DFT results

ωB97M-V//r2SCAN+rVV10 run on amorphous SiO2 with 4.1 OH per nm², reaction O-H* + Hf(OiPr)4 → O-Hf(OiPr)3* + iPrOH (Hf(OiPr)4 = tetraisopropoxohafnium) at a full inhibitor layer of bis(dimethylamino)dimethylsilane (bound by SiMe2(NMe2)2 + H* → SiC4H12N* + C2H7N; 2.1 per nm²), less one molecule per cell,, 1.45 nm² cell (remark: not checked against measurements; one patch of a glass that a learned potential made; the reference layer relaxed to a lower form; the separated products may be too high; the slab has a lower form) finished: net reaction energy with reactants and products at infinite separation = -1.03 eV
optB88-vdW//rev-vdW-DF2 run on decomposition of surface-bound Ir(CO) to Ir* and CO* on Al/Ir-terminated IrAl (110) (remark: this method puts whole depositions too far uphill) finished: reaction energy at infinite separation of the adsorbed species = 0.18 eV
optB88-vdW//rev-vdW-DF2 run on *SiCl₂F → *SiCl₂ + *F on the Co/Si-terminated CoSi(100) facet (remark: not checked against measurements) finished: reaction energy at infinite separation of the adsorbed species = 0.57 eV
optB88-vdW//rev-vdW-DF2 run on Ir(C₂H₄)* → Ir* + C₂H₄* on the Ir(211) surface (remark: this method puts whole depositions too far uphill) finished: reaction energy at infinite separation of the adsorbed species = 0.07 eV
rev-vdW-DF2 run on RuF₂* → RuF* + F* on Ru(0001) (remark: this method puts whole depositions too far uphill) finished: reaction energy at infinite separation of the adsorbed species = -0.41 eV
HSE06-D3(BJ)//r2SCAN+rVV10 run on aminated m-HfO₂(001) with 3.8 bridging NH₂ and 3.8 bridging OH per nm², etch step *Hf + *OH + HCl(g) + H2O(g) → *Hf-Cl + H2O(g) + H2O(g) (HCl turning OH into H2O, with H2O as the proton's relay), surface area of 1.06 nm² per cell (remark: not checked against measurements; other bonds change too; the surface is metastable, as it has a lower form) finished: reaction energy ΔE = E(separated products) − E(separated reactants) = 0.58 eV, reaction energy with products still adsorbed, relative to the separated reactants = -1.93 eV, desorption energy (E_des) of both product molecules = 2.51 eV
rev-vdW-DF2//r2SCAN+rVV10 run on a-Si₃N₄ surface bearing 4.3 NH₂ groups and 4.3 NH groups per nm², reaction [C6H5S]* + MoCl5 → Cl* + [C6H5S]MoCl4 at a full inhibitor layer of benzenethiol (bound by PhSH + NH2* → C6H5S* + NH3; 3.4 per nm²), A = 1.16 nm² per cell (remark: not checked against measurements; its edge-sharing tetrahedra may be unusually reactive; one patch of a glass that a learned potential made; the slab has a lower form) finished: ΔE_rxn (separated reactants → adsorbed products) = -1.07 eV, net reaction energy with reactants and products at infinite separation = -0.27 eV
rev-vdW-DF2//r2SCAN+rVV10 run on disordered RuO2 layer on Ru(0001), with 3.8 OH per nm² (a model of ruthenium's native oxide), reaction O-H* + Hf(NMe2)4 → O-Hf(NMe2)3* + HNMe2 (Hf(NMe2)4 = tetrakis(dimethylamido)hafnium) at a full inhibitor layer of acetic acid (bound by AcOH + OH* → C2H3O2* + H2O; 3.8 per nm²), less one molecule per cell,, 1.57 nm² cell (remark: not checked against measurements; its electronic state is in doubt; one patch of a glass that a learned potential made; other bonds change too; the reference layer relaxed to a lower form) finished: ΔE_rxn (separated reactants → adsorbed products) = -1.85 eV, net reaction energy with reactants and products at infinite separation = -2.17 eV
optB88-vdW//rev-vdW-DF2 run on reaction Mo(N(CH3)2)* + H* → Mo* + HN(CH3)2* on Mo/N-terminated β-Mo2N(001) (remark: this method puts whole depositions too far uphill) finished: reaction energy at infinite separation of the adsorbed species = 0.56 eV
optB88-vdW//r2SCAN+rVV10 run on amorphous WO3 with 4.1 OH per nm² (a model of tungsten's native oxide), reaction O-H* + HfCp2Me2 → O-Hf(C5H5)2Me* + CH4 (HfCp2Me2 = bis(cyclopentadienyl)dimethylhafnium), 1.46 nm² cell (remark: not checked against measurements; one patch of a glass that a learned potential made) finished: ΔE_rxn (separated reactants → adsorbed products) = -3.31 eV, net reaction energy with reactants and products at infinite separation = -3.00 eV, energy of desorption of the volatile product = 0.31 eV
ωB97M-V//r2SCAN+rVV10 run on uncovered (110) surface of SnO₂ in the rutile structure, etch step HF(g) → F (on 1 Sn) + H (on 1 O) (HF splitting its H-F bond, starting over Sn and O), surface area of 1.29 nm² per cell (remark: not checked against measurements; sensitive to the slab's thickness) finished: reaction energy from the separated reactants to the product = -2.31 eV
r2SCAN+rVV10//rev-vdW-DF2 run on the reaction Al(C2H5)I* → AlI* + C2H5* on Al-terminated Al3Ti(110) (remark: this method puts whole depositions too far uphill) finished: reaction energy at infinite separation of the adsorbed species = 0.52 eV